Calculated properties

We ran r2SCAN meta-GGA on SnTe₄Y₂ (space group P1̄) (P-1 order) and found that its total-energy difference E − E(ordered C2/m) is 0.653 meV/atom.
We ran B3PW91 on As₄Ca₂In₂Sr (space group P1̄) (P-1 order) (remark: doubtful: it includes the strain energy of another functional's geometry) and found that its total-energy difference E − E(ordered C2/m) is 18.23 meV/atom.
When Co₃FeMnNi₃ (space group Cmmm) is calculated with r2SCAN meta-GGA (remark: doubtful: it includes the strain energy of another functional's geometry), the total-energy difference E − E(ordered C2/m) is 1.884 meV/atom.
We ran HSE06 hybrid DFT on Al₅CoRh₂W₂ (space group P1) (P1 order) (remark: doubtful: it includes the strain energy of another functional's geometry) and found that its total-energy difference E − E(ordered C2/m) is -0.073 meV/atom.
We ran r2SCAN+D3(BJ) on ordered Sn₀.₂₅Ge₀.₇₅P (space group Pm) and found that its total-energy difference E − E(ordered C2/m) is 4.572 meV/atom.
When SeTeW (space group P1̄) (P-1 order) is calculated with MACE-MPA-0 (machine-learned potential) (remark: doubtful: it includes the strain energy of another functional's geometry), the total-energy difference E − E(ordered C2/m) is 37.19 meV/atom.
We ran DFT-LDA on Cs2NaLi2Br5 (space group P-1) (remark: doubtful: it includes the strain energy of another functional's geometry) and found that its total-energy difference E − E(ordered C2/m) is 37.97 meV/atom.
When Rb2BaZn2S4 (space group P-1) (P-1 order with 25% unlike pairs) is calculated with PET-MAD-S 1.6 (machine-learned potential), the total-energy difference E − E(ordered C2/m) is 57.81 meV/atom.
When Co₂PdSe₄ (space group P1) (P1 order) is calculated with HSEsol (remark: doubtful: it includes the strain energy of another functional's geometry), the total-energy difference E − E(ordered C2/m) is 35.08 meV/atom.
We ran HSE06 hybrid DFT on Pb3HgTe4 (space group P1) (P1 order with 46% unlike pairs) (remark: doubtful: it includes the strain energy of another functional's geometry) and found that its total-energy difference E − E(ordered C2/m) is 2.672 meV/atom.
When PbSnTe₂ (space group P2/m) is calculated with DFT-LDA (remark: doubtful: it includes the strain energy of another functional's geometry), the total-energy difference E − E(ordered C2/m) is 3.506 meV/atom.
We ran HISS on IrSnTe4 (space group C2) (remark: doubtful: it includes the strain energy of another functional's geometry) and found that its total-energy difference E − E(ordered C2/m) is 7.932 meV/atom.
When MgPbSe₂ (space group Cm) is calculated with WC (remark: doubtful: it includes the strain energy of another functional's geometry), the total-energy difference E − E(ordered C2/m) is -10.44 meV/atom.
When Ba₂Cd₂Cu₂Te₅ (space group P1) (P1 order with 56% unlike pairs) is calculated with HISS (remark: doubtful: it includes the strain energy of another functional's geometry), the total-energy difference E − E(ordered C2/m) is 31.92 meV/atom.
We ran DFT-LDA on C₄MoNb₂Ta (space group P1) (Cm order) (remark: doubtful: it includes the strain energy of another functional's geometry) and found that its total-energy difference E − E(ordered C2/m) is -0.466 meV/atom.
When ZrSeTe (space group P21/m) is calculated with DFT-LDA (remark: doubtful: it includes the strain energy of another functional's geometry), the total-energy difference E − E(ordered C2/m) is 6.847 meV/atom.
When ordered Mg₀.₅Zn₀.₂₅Cd₀.₂₅O (space group P1̄) is calculated with vdW-DF (remark: doubtful: it includes the strain energy of another functional's geometry), the total-energy difference E − E(ordered C2/m) is 5.345 meV/atom.
We ran MACE-MPA-0 (machine-learned potential) on ClISc (space group P1̄) (remark: doubtful: it includes the strain energy of another functional's geometry) and found that its total-energy difference E − E(ordered C2/m) is 0.638 meV/atom.
We ran r2SCAN+rVV10 on ClRuTe (space group P1) (remark: doubtful: two programs disagree under rev-vdW-DF2) and found that its total-energy difference E − E(ordered C2/m) is 31.90 meV/atom.
When SnTeS4 (space group P-1) (P-1 order with 50% unlike pairs) is calculated with PBE0 (remark: doubtful: it includes the strain energy of another functional's geometry), the total-energy difference E − E(ordered C2/m) is -28.50 meV/atom.
When Cr₂N₅Nb₂V (space group P1̄) (P-1 order) is calculated with HSE06 hybrid DFT (remark: doubtful: it includes the strain energy of another functional's geometry), the total-energy difference E − E(ordered C2/m) is -0.519 meV/atom.
When K3Ag2AuAs2 (space group P2/c) is calculated with vdW-DF2 (remark: doubtful: it includes the strain energy of another functional's geometry), the total-energy difference E − E(ordered C2/m) is 0.476 meV/atom.
When CHf₄N₂ (space group P1) (P1 order with 75% unlike pairs) is calculated with HISS (remark: doubtful: it includes the strain energy of another functional's geometry), the total-energy difference E − E(ordered C2/m) is -24.14 meV/atom.
When IrNi₂PtSc₂ (space group P1̄) is calculated with PET-OMat-S (machine-learned potential), the total-energy difference E − E(ordered C2/m) is -0.055 meV/atom.